DFT (r2SCAN) run on Ru [P63/mmc], B-N pair (interstitial B and interstitial N), 96-site supercell, 2.70 Å apart, sharing 2 host neighbours, B beside 6 Ru, N beside 6 Ru (remark: not checked against measurements; may not be converged with the cell's size) finished: E_bind (> 0 attractive, < 0 repulsive) = -0.278 eV
DFT (r2SCAN) run on Mo [Im-3m], substitutional Cu-Cl pair (both on Mo sites), supercell of 108 sites, pair 2.98 Å apart on sites 2.73 Å apart, no host atom adjacent to both (remark: this method missed its lab check on indium's pairs in Cu and Ag) finished: E_bind (> 0 attractive, < 0 repulsive) = 0.162 eV
HSE06+rVV10 on r2SCAN+rVV10 geometries run on one Pd atom on free-standing monolayer 1H-MoS2 with one S vacancy in the top face, under 6% biaxial tensile strain (remark: the same calculation in r2SCAN+rVV10 missed its lab check) finished: −ΔE_ads at the most stable site, relative to the free atom = 3.94 eV, energy at the top of the pass-through barrier, relative to the atom far from the sheet = -2.83 eV, energy relative to an adatom on the pristine sheet at its deepest site = -1.45 eV, energy at the through-sheet saddle point with respect to an adatom on the defect-free sheet = -0.34 eV
rev-vdW-DF2 run on single Ga atom on freestanding monolayer 1H-TaS2 with an O_S substitutional defect in the upper face (remark: the same calculation in r2SCAN+rVV10 missed its lab check) finished: −ΔE_ads at the most stable site, relative to the free atom = 3.28 eV, energy at the top of the pass-through barrier, relative to the atom far from the sheet = 1.14 eV, formation energy at the most stable site, referenced to bulk Ga = -0.62 eV, transition-state energy for passing through the sheet, relative to bulk Ga = 3.81 eV, energy relative to an adatom on the pristine sheet at its deepest site = -0.04 eV, energy at the through-sheet saddle point with respect to an adatom on the defect-free sheet = 4.38 eV